Task: estimate the PBEsol result for Sc₆IrSe₂ in #189.
Answer: near-Fermi-level density of states (DOS, window half-width ≈ 0.4 eV) 1.025 states/eV per atom

Task: estimate the TPSS result for CdSn₂As₂ in #166.
Answer: near-Fermi-level density of states (DOS, window half-width ≈ 0.4 eV) 0.298 states/eV per atom